DFT results

We ran r2SCAN+U on Ag1 Cl6 Mn1 V1 (P3̄1c, no. 163) and found that its N_v at room temperature is 4.8e+19 cm⁻³, its valence-band separation E_v1 − E_v2 within the VBM spin channel is 0.00 eV and its magnitude of the VBM offset between spin channels is 0.51 eV.

When Mg4Pt3Zn (I4/mmm) is calculated with r²SCAN, the ε′(633 nm) is -15 and the imaginary permittivity ε″ at 633 nm is 13.

We ran r²SCAN on In1 Ni2 Pd1 Sc4 (R3̄m, no. 166) and found that its nickel electric field gradient (V_zz) is 0.24 ×10²¹ V/m², its (V_xx − V_yy)/V_zz at the Ni site is 0.00, its magnitude of the Ni quadrupole coupling constant is 0.942 MHz, its Ni NQR frequency ν_NQR (highest line) is 0.471 MHz, its palladium electric field gradient (V_zz) is 2.09 ×10²¹ V/m² and its (V_xx − V_yy)/V_zz at the Pd site is 0.00.

When La6Ge3TeS2 (C2/m) is calculated with r2SCAN+rVV10, the E_F-referenced center of mass of the occupied Ge 4p partial DOS is -0.82 eV, the n(Te 5s) per atom summed over filled states is 1.6, the E_F-referenced center of mass of the occupied Te 5s partial DOS is -11.38 eV, the n(Te 5p) per atom summed over filled states is 4.4, the E_F-referenced center of mass of the occupied Te 5p partial DOS is -3.18 eV and the n(S 3p) per atom summed over filled states is 4.7.

We ran r²SCAN on Cl2 Nd1 O2 Pr1 (P4mm, no. 99) and found that its n(Cl 3p) per atom summed over filled states is 5.5 and its occupied Cl 3p band centre relative to the VBM is -1.97 eV.

We ran r²SCAN on Cs3NaPb4 (Cmcm) and found that its B_0 is 12 GPa.

We ran r2SCAN shifted to the HSE06 gap on TmMo2SbO9 (C2/c) (remark: 4f levels left out) and found that its E_onset (direct absorption, α = 1/μm) is 4.32 eV, its calculated optical absorption onset relative to E_g is 0.12 eV, its E_onset (direct absorption, α = 10/μm) is 4.55 eV, its direct-transition absorption coefficient α(589 nm) is 0.00 per μm and its ideal solar cell efficiency for a 0.5 μm thick absorber with direct absorption only is 0.0 %.

We ran r2SCAN+rVV10 on As2 Cl3 La4 (P3̄m1, no. 164) and found that its ε′(633 nm) is 1.6 and its imaginary permittivity ε″ at 633 nm is 1.4.